First-principles data

Compound  Symmetry  Functional  Result
Ag3Pt3Te8  R-3m  r2SCAN+rVV10  imaginary part of the interband dielectric function at 3 eV 9.3; imaginary part of the interband dielectric function at 5 eV 9.2
Nb4W3Mo  Pmmm  DFT-r2SCAN  imaginary part of the interband dielectric function at 3 eV 21; imaginary part of the interband dielectric function at 5 eV 22
BiSc4Te3  I4/mmm  r2SCAN+rVV10  imaginary part of the interband dielectric function at 3 eV 8.5; imaginary part of the interband dielectric function at 5 eV 8.5
Pt5GeAs  P4/mmm  DFT-r2SCAN  imaginary part of the interband dielectric function at 3 eV 17; imaginary part of the interband dielectric function at 5 eV 8.0
Y3GaS2  Immm  DFT-r2SCAN  imaginary part of the interband dielectric function at 0.5 eV 17; imaginary part of the interband dielectric function at 0.75 eV 24; imaginary part of the interband dielectric function at 1 eV 22; imaginary part of the interband dielectric function at 1.25 eV 20; imaginary part of the interband dielectric function at 1.5 eV 14; imaginary part of the interband dielectric function at 2 eV 11
Y3MgRh4  R-3m  DFT-r2SCAN  imaginary part of the interband dielectric function at 0.5 eV 61; imaginary part of the interband dielectric function at 0.75 eV 42; imaginary part of the interband dielectric function at 1 eV 41; imaginary part of the interband dielectric function at 1.25 eV 26; imaginary part of the interband dielectric function at 1.5 eV 16; imaginary part of the interband dielectric function at 2 eV 11
NbNi6Al  P4/mmm  DFT-r2SCAN  imaginary part of the interband dielectric function at 3 eV 18; imaginary part of the interband dielectric function at 5 eV 7.5
La3CoAg2  Cmmm  DFT-r2SCAN  imaginary part of the interband dielectric function at 3 eV 11; imaginary part of the interband dielectric function at 5 eV 4.1
SrCu2Al5  Immm  DFT-r2SCAN  imaginary part of the interband dielectric function at 3 eV 21; imaginary part of the interband dielectric function at 5 eV 4.1
PdAg2F  P4/mmm  DFT-r2SCAN  imaginary part of the interband dielectric function at 0.5 eV 0.47; imaginary part of the interband dielectric function at 0.75 eV 6.4; imaginary part of the interband dielectric function at 1 eV 6.4; imaginary part of the interband dielectric function at 1.25 eV 6.8; imaginary part of the interband dielectric function at 1.5 eV 7.4; imaginary part of the interband dielectric function at 2 eV 9.6
Ta2IrPd6  C2/m  DFT-r2SCAN  imaginary part of the interband dielectric function at 3 eV 22; imaginary part of the interband dielectric function at 5 eV 9.1
YPd3  I4/mmm  DFT-r2SCAN  imaginary part of the interband dielectric function at 0.5 eV 22; imaginary part of the interband dielectric function at 0.75 eV 15; imaginary part of the interband dielectric function at 1 eV 14; imaginary part of the interband dielectric function at 1.25 eV 23; imaginary part of the interband dielectric function at 1.5 eV 17; imaginary part of the interband dielectric function at 2 eV 20
Ta3Nb4Ru  P4/mmm  DFT-r2SCAN  imaginary part of the interband dielectric function at 0.5 eV 101; imaginary part of the interband dielectric function at 0.75 eV 48; imaginary part of the interband dielectric function at 1 eV 35; imaginary part of the interband dielectric function at 1.25 eV 36; imaginary part of the interband dielectric function at 1.5 eV 33; imaginary part of the interband dielectric function at 2 eV 23
IrCuZnGa  F-43m  DFT-r2SCAN  imaginary part of the interband dielectric function at 3 eV 7.0; imaginary part of the interband dielectric function at 5 eV 7.1
Ti3CP  Cmcm  DFT-r2SCAN  imaginary part of the interband dielectric function at 0.5 eV 38; imaginary part of the interband dielectric function at 0.75 eV 36; imaginary part of the interband dielectric function at 1 eV 35; imaginary part of the interband dielectric function at 1.25 eV 31; imaginary part of the interband dielectric function at 1.5 eV 27; imaginary part of the interband dielectric function at 2 eV 19
Pt3Bi4  C2/m  DFT-r2SCAN  imaginary part of the interband dielectric function at 3 eV 12; imaginary part of the interband dielectric function at 5 eV 6.6
Y5Se6  C2/m  r2SCAN+rVV10  imaginary part of the interband dielectric function at 3 eV 1.5; imaginary part of the interband dielectric function at 5 eV 7.4
V4Al3  I4/mmm  DFT-r2SCAN  imaginary part of the interband dielectric function at 0.5 eV 41; imaginary part of the interband dielectric function at 0.75 eV 33; imaginary part of the interband dielectric function at 1 eV 29; imaginary part of the interband dielectric function at 1.25 eV 30; imaginary part of the interband dielectric function at 1.5 eV 32; imaginary part of the interband dielectric function at 2 eV 20
Zr6CoRh  I4/mmm  DFT-r2SCAN  imaginary part of the interband dielectric function at 3 eV 15; imaginary part of the interband dielectric function at 5 eV 10
SnSbTe3  P21/m  r2SCAN+rVV10  imaginary part of the interband dielectric function at 3 eV 26; imaginary part of the interband dielectric function at 5 eV 4.0
Nb2W5Mo5  C2/m  DFT-r2SCAN  imaginary part of the interband dielectric function at 3 eV 23; imaginary part of the interband dielectric function at 5 eV 25
Sr2RhPtGa4  Amm2  DFT-r2SCAN  imaginary part of the interband dielectric function at 3 eV 7.9; imaginary part of the interband dielectric function at 5 eV 5.2
Ni10ZnP3  P-3m1  DFT-r2SCAN  imaginary part of the interband dielectric function at 0.5 eV 68; imaginary part of the interband dielectric function at 0.75 eV 60; imaginary part of the interband dielectric function at 1 eV 51; imaginary part of the interband dielectric function at 1.25 eV 39; imaginary part of the interband dielectric function at 1.5 eV 28; imaginary part of the interband dielectric function at 2 eV 19
V6Mo5Ru  Immm  DFT-r2SCAN  imaginary part of the interband dielectric function at 0.5 eV 68; imaginary part of the interband dielectric function at 0.75 eV 44; imaginary part of the interband dielectric function at 1 eV 40; imaginary part of the interband dielectric function at 1.25 eV 37; imaginary part of the interband dielectric function at 1.5 eV 32; imaginary part of the interband dielectric function at 2 eV 31